Mg1 Mn1 Se2 [R3m]
functional: r²SCAN+rVV10
⟨q_Bader⟩(Mg): 1.65 e
⟨q_Bader⟩(Mn): 1.13 e
⟨q_Bader⟩(Se): -1.39 e

Al1 B2 Mn5 Ta2 [P4/mbm]
functional: r²SCAN
⟨q_Bader⟩(Ta): 1.12 e
⟨q_Bader⟩(Mn): -0.20 e
⟨q_Bader⟩(Al): 0.99 e
⟨q_Bader⟩(B): -1.12 e

Er5 S7 [C2/m]
functional: r²SCAN
⟨q_Bader⟩(Er): 1.92 e
⟨q_Bader⟩(S): -1.37 e

Ca5 N5 Nb1 [Pbcm]
functional: r²SCAN
⟨q_Bader⟩(Ca): 1.44 e
⟨q_Bader⟩(Nb): 2.15 e
⟨q_Bader⟩(N): -1.87 e

orthorhombic KCN [Pmmn]
functional: r²SCAN
⟨q_Bader⟩(K): 0.87 e
⟨q_Bader⟩(C): 0.70 e
⟨q_Bader⟩(N): -1.57 e

Mn2 Na6 O15 V4 [P2/c]
functional: r²SCAN+U
⟨q_Bader⟩(Na): 0.89 e
⟨q_Bader⟩(Mn): 1.62 e
⟨q_Bader⟩(V): 2.25 e
⟨q_Bader⟩(O): -1.17 e

Au6 Pd1 [P4/mmm]
functional: r²SCAN
⟨q_Bader⟩(Pd): 0.10 e
⟨q_Bader⟩(Au): -0.02 e

Th2Ni17-type Yb2Fe17
functional: r²SCAN
⟨q_Bader⟩(Yb): 1.42 e
⟨q_Bader⟩(Fe): -0.17 e